First-principles data

Task: estimate the DFT (r2SCAN) result for Zn₄Au₃Mg (010) (C2/m) (9.1 Å film).
Answer: E_vac − E_F 4.19 eV

Q: What does SOGGA give for ZnIr₄Nb₃ (110) (P4/mmm) (10.1 Å film)?
A: The E_vac − E_F is 4.49 eV.

Q: What does DFT (PBEsol) give for ordered Ba₀.₅Sr₀.₅Ge (010) (Pmc2₁) (18.8 Å film)?
A: The E_vac − E_F is 2.58 eV.

Q: What does HISS give for the (11-20) surface of W2RuNi2Si4 (P3m1) (3.9 Å film)?
A: The E_vac − E_F is 4.66 eV.

Q: What does hybrid DFT (HSE06) give for the (001) surface of Ca4In2O (I41/amd) (13.7 Å film)?
A: The E_vac − E_F is 3.16 eV.

Q: What does HSEsol give for a (11-20) slab of PdPtLa₂ (about 8 Å thick ({110} on the underlying cubic axes), with Gd for the outermost La) (remark: doubtful: this k-mesh is coarse for a metal)?
A: The E_vac − E_F is 3.56 eV.

Task: estimate the DFT (PBEsol) result for Au₃TiMg₂ (110) (P4/mmm) (6.7 Å film).
Answer: E_vac − E_F 4.16 eV

Q: What does DFT (LDA) give for ordered Sr₀.₅Ca₀.₅AuSn (11-20) (P-3m1) (4.8 Å film)?
A: The E_vac − E_F is 3.67 eV.

Task: estimate the DFT (PBEsol) result for a (001) slab of Sn₄Ir₄In₂Ca (about 14 Å thick (on the ordered crystal's own axes), with Ga for the outermost Sn).
Answer: E_vac − E_F 4.48 eV

Task: estimate the DFT (LDA) result for SnNiRhLaSb (100) (P4/nmm) (8.8 Å film).
Answer: E_vac − E_F 4.19 eV

Q: What does DFT (LDA) give for the (010) surface of PdSnS (Pca21) (18.3 Å film)?
A: The E_vac − E_F is 4.36 eV.

Task: estimate the DFT (r2SCAN) result for the (001) surface of HfTiGe (I4/mmm) (7.4 Å film).
Answer: E_vac − E_F 3.25 eV